compound & case & method & net Bader charge on the adsorbate in the transition state [e] \\
\hline
reaction Co(iPr-amd)2* + O* → Co(CH3CH(CH2)NC(CH3)NCH(CH3)CH3)(iPr-amd)* + OH* on Co(0001) & iPr-amd: N,N'-diisopropylacetamidinate & rev-vdW-DF2 & -1.39 \\